First-principles data

We ran PBE on CoRh (11$\bar{2}$0) [#166] (5.3 Å slab) and found that its average DOS within approximately ±0.2 eV of the Fermi level is 1.249 states/eV per atom, its spin polarization around the Fermi energy is -48.18 % and its maximum local spin moment is 2.112 μB.
When the point defect Sb$_{Ge}$ (site 2 of 6) in ordered Sn$_{0.25}$Ge$_{0.375}$Si$_{0.375}$ [#1] (substituted fraction x = 1/12) is calculated with r2SCAN (remark: doubtful: it includes the strain energy of another functional's geometry), the ΔE$_{sub}$ is 0.75 eV.
We ran LDA on BaSi (100) [#63] (12.3 Å slab) (remark: doubtful: it includes the strain energy of another functional's geometry) and found that its surface energy γ is 0.91 J m⁻².
When c-BAs (110) (10.2 Å slab) is calculated with PBE, the surface energy γ is 1.46 J m⁻².